PBEsol run on NiAl2O4 (Fd-3m, #227) finished: bulk modulus = 205 GPa